## bixbyite lutetium sesquioxide, temperature: 300
r²SCAN results
maximum directional lattice thermal conductivity at 300 K from the Boltzmann transport equation with r2SCAN: 13.81 W m-1 K-1
κ$_{L}$ (avg., isotopically pure, 300 K, r2SCAN-BTE): 13.87 W m-1 K-1
four-phonon contribution to the total scattering rate of heat-carrying phonons at 300 K (BTE, r2SCAN): 2.3 %
κ-weighted median phonon MFP (r2SCAN, BTE, 300 K): 158.6 nm
a-axis lattice thermal conductivity at 300 K (r2SCAN, phonon BTE): 13.81 W m-1 K-1
component of the lattice thermal conductivity tensor along b at 300 K (DFT-r2SCAN, BTE): 13.81 W m-1 K-1
experimental value: thermal conductivity 12.5 W/(m K) (bixbyite, 298 K)

## Cd2Sn2As3P (C2)
r2SCAN+rVV10 results
maximum directional lattice thermal conductivity at 300 K from the Boltzmann transport equation with r2SCAN: 8.65 W m-1 K-1

## YWB$_{4}$ (Pbam), temperature: 300
r²SCAN results
maximum directional lattice thermal conductivity at 300 K from the Boltzmann transport equation with r2SCAN: 55.40 W m-1 K-1
κ$_{L}$ (avg., isotopically pure, 300 K, r2SCAN-BTE): 44.54 W m-1 K-1
four-phonon contribution to the total scattering rate of heat-carrying phonons at 300 K (BTE, r2SCAN): 1.7 %
κ-weighted median phonon MFP (r2SCAN, BTE, 300 K): 248.3 nm
a-axis lattice thermal conductivity at 300 K (r2SCAN, phonon BTE): 37.17 W m-1 K-1
component of the lattice thermal conductivity tensor along b at 300 K (DFT-r2SCAN, BTE): 33.59 W m-1 K-1

## MnPt$_{3}$O$_{8}$ (R$\bar{3}$m), temperature: 300
r²SCAN results
remark: without scattering by spins
maximum directional lattice thermal conductivity at 300 K from the Boltzmann transport equation with r2SCAN: 85.40 W m-1 K-1
κ$_{L}$ (avg., isotopically pure, 300 K, r2SCAN-BTE): 77.77 W m-1 K-1
a-axis lattice thermal conductivity at 300 K (r2SCAN, phonon BTE): 85.40 W m-1 K-1
component of the lattice thermal conductivity tensor along b at 300 K (DFT-r2SCAN, BTE): 85.40 W m-1 K-1
lattice contribution to the c-axis thermal conductivity at 300 K from Boltzmann transport theory at the r2SCAN level: 56.87 W m-1 K-1

## MgTe2 (Pnnm), temperature: 300
r²SCAN results
maximum directional lattice thermal conductivity at 300 K from the Boltzmann transport equation with r2SCAN: 4.93 W m-1 K-1
κ$_{L}$ (avg., isotopically pure, 300 K, r2SCAN-BTE): 3.56 W m-1 K-1
four-phonon contribution to the total scattering rate of heat-carrying phonons at 300 K (BTE, r2SCAN): 16.0 %
κ-weighted median phonon MFP (r2SCAN, BTE, 300 K): 20.4 nm
a-axis lattice thermal conductivity at 300 K (r2SCAN, phonon BTE): 2.89 W m-1 K-1
component of the lattice thermal conductivity tensor along b at 300 K (DFT-r2SCAN, BTE): 2.58 W m-1 K-1

## ZnAlAsSe (R3m), temperature: 300
r2SCAN+rVV10 results
maximum directional lattice thermal conductivity at 300 K from the Boltzmann transport equation with r2SCAN: 20.10 W m-1 K-1
κ$_{L}$ (avg., isotopically pure, 300 K, r2SCAN-BTE): 19.82 W m-1 K-1
four-phonon contribution to the total scattering rate of heat-carrying phonons at 300 K (BTE, r2SCAN): 13.2 %
κ-weighted median phonon MFP (r2SCAN, BTE, 300 K): 88.8 nm
a-axis lattice thermal conductivity at 300 K (r2SCAN, phonon BTE): 20.10 W m-1 K-1
component of the lattice thermal conductivity tensor along b at 300 K (DFT-r2SCAN, BTE): 20.10 W m-1 K-1

## RhTiSbO$_{6}$ (P4$_{2}$nm), temperature: 300
r²SCAN results
maximum directional lattice thermal conductivity at 300 K from the Boltzmann transport equation with r2SCAN: 21.48 W m-1 K-1
κ$_{L}$ (avg., isotopically pure, 300 K, r2SCAN-BTE): 20.62 W m-1 K-1
four-phonon contribution to the total scattering rate of heat-carrying phonons at 300 K (BTE, r2SCAN): 3.2 %
κ-weighted median phonon MFP (r2SCAN, BTE, 300 K): 90.9 nm
a-axis lattice thermal conductivity at 300 K (r2SCAN, phonon BTE): 19.90 W m-1 K-1
component of the lattice thermal conductivity tensor along b at 300 K (DFT-r2SCAN, BTE): 19.90 W m-1 K-1

## LaSbSiO6 (P-6c2), temperature: 300
r²SCAN results
maximum directional lattice thermal conductivity at 300 K from the Boltzmann transport equation with r2SCAN: 12.83 W m-1 K-1
κ$_{L}$ (avg., isotopically pure, 300 K, r2SCAN-BTE): 12.65 W m-1 K-1
four-phonon contribution to the total scattering rate of heat-carrying phonons at 300 K (BTE, r2SCAN): 3.0 %
κ-weighted median phonon MFP (r2SCAN, BTE, 300 K): 50.8 nm
a-axis lattice thermal conductivity at 300 K (r2SCAN, phonon BTE): 12.83 W m-1 K-1
component of the lattice thermal conductivity tensor along b at 300 K (DFT-r2SCAN, BTE): 12.83 W m-1 K-1

## LaFe$_{6}$Pd$_{2}$TlSb$_{24}$ (P2), temperature: 300
r²SCAN results
maximum directional lattice thermal conductivity at 300 K from the Boltzmann transport equation with r2SCAN: 2.25 W m-1 K-1
κ$_{L}$ (avg., isotopically pure, 300 K, r2SCAN-BTE): 2.14 W m-1 K-1
four-phonon contribution to the total scattering rate of heat-carrying phonons at 300 K (BTE, r2SCAN): 7.5 %
κ-weighted median phonon MFP (r2SCAN, BTE, 300 K): 44.7 nm
a-axis lattice thermal conductivity at 300 K (r2SCAN, phonon BTE): 2.25 W m-1 K-1
component of the lattice thermal conductivity tensor along b at 300 K (DFT-r2SCAN, BTE): 2.00 W m-1 K-1

## ordered Ge$_{1.5}$Si$_{0.5}$Te$_{3}$ (R$\bar{3}$)
r2SCAN+rVV10 results
maximum directional lattice thermal conductivity at 300 K from the Boltzmann transport equation with r2SCAN: 1.02 W m-1 K-1

## cristobalite-like germanium(IV) selenide (I$\bar{4}$2d)
r2SCAN+rVV10 results
maximum directional lattice thermal conductivity at 300 K from the Boltzmann transport equation with r2SCAN: 4.75 W m-1 K-1

## RbSnGe2As3 (Pnma), temperature: 300
r²SCAN results
maximum directional lattice thermal conductivity at 300 K from the Boltzmann transport equation with r2SCAN: 3.85 W m-1 K-1
κ$_{L}$ (avg., isotopically pure, 300 K, r2SCAN-BTE): 1.68 W m-1 K-1
four-phonon contribution to the total scattering rate of heat-carrying phonons at 300 K (BTE, r2SCAN): 9.4 %
κ-weighted median phonon MFP (r2SCAN, BTE, 300 K): 14.6 nm
a-axis lattice thermal conductivity at 300 K (r2SCAN, phonon BTE): 0.64 W m-1 K-1
component of the lattice thermal conductivity tensor along b at 300 K (DFT-r2SCAN, BTE): 3.85 W m-1 K-1